Simulation summary

## TiNbFe2CoSi [Cmc21]
r²SCAN results
largest atomic magnetic moment: 2.31 Bohr magnetons
magnetisation μ_0M: 0.00 T
absolute spin polarisation at the Fermi level: 0.00 %
energetic preference for ferromagnetism over the lowest-lying alternative ordering: -33 meV per magnetic atom

## LiCdTeCl [I2_12_12_1], S-on-Cl substitution
the study of a defect (r2SCAN+rVV10, against HSE06's band edges, with one trapped carrier's self-interaction removed) results
mid-gap defect formation energy in the most favourable chemical-potential limit: -0.23 eV